First-principles data

When SrPbTi2O6 (P4/mmm, #123) ((001) plane strained biaxially by +2%) is calculated with DFT (PBEsol) (remark: doubtful), the orientationally averaged effective hole mass (harmonic average) is 1.633 m_e.